Calculated properties

compound  case  method  remark  trap energy E_T − E_V for the +1/0 transition, with respect to the a-In2O3 valence band [eV]
O vacancy with extra NH, near the a-HfO2/a-In2O3 interface  5.4 Å from interface 1 on the amorphous HfO2 side  TASK  one site in one model; a metastable level in HSE06; the same calculation in HSE06 missed its lab check  0.44